MgZnPt2O6 [R3] by r2SCAN => cell volume per atom 10.8 Å³/atom
monoclinic NbSCl3 [C2/c, No. 15] by r2SCAN+rVV10 => crystallographic density D_x 3.14 g/cm^3, formation energy with respect to competing phases 21 meV/atom, cohesive energy 4.19 eV atom⁻¹
orthorhombic VCr2O3Cl3 [Pmmn, No. 59] by PBE => maximum local magnetic moment 2.38 Bohr magnetons, net magnetization 0.00 T, energy of the lowest non-ferromagnetic order relative to the ferromagnetic state -6 meV per magnetic atom
cubic Cu4PtLa [F-43m, No. 216] by r2SCAN => heat of formation -0.31 eV atom⁻¹
hexagonal ZnBaGe [P6_3/mmc, No. 194] by r2SCAN => heat of formation -0.60 eV atom⁻¹
monoclinic V4O2NH [Pm, No. 6] by r2SCAN => calculated bandgap energy 0.00 eV
monoclinic AgNaSiS3 [Cc, No. 9] by HSEsol => calculated smallest valence-to-conduction band separation at the same k-point 3.63 eV, crystallographic density D_x 3.19 g/cm^3, formation energy with respect to competing phases 31 meV/atom
hexagonal LuCsS2 [P6_3/mmc, No. 194] by PBE => total magnetic moment per atom 0.00 μB/atom
trigonal TcVCl6 [P312, No. 149] by r2SCAN+U => calculated smallest valence-to-conduction band separation at the same k-point 0.85 eV
monoclinic RbAs [P2_1/c, No. 14] by r2SCAN+rVV10 => total magnetic moment per atom 0.00 μB/atom
monoclinic NbLiN2 [C2/c, No. 15] by r2SCAN+rVV10 => heat of formation -1.18 eV atom⁻¹
tetragonal Co4Mn2NbSi [P4/mmm, No. 123] by r2SCAN => total magnetic moment per atom 1.37 μB/atom